First-principles data

BiSb in R3m, (11-20) surface, 6.7 Å film by HSE (remark: doubtful: the step to a band edge, which was taken from another method's bands, may not hold here) -> calculated bandgap energy 0.49 eV
AgAuF4 in I4/mcm, substitutional oxygen impurity at the fluorine site (O_{F}), 12.5% O-doped by DFT-LDA -> total magnetization of the cell 0.983 μB, maximum local spin moment 0.280 μB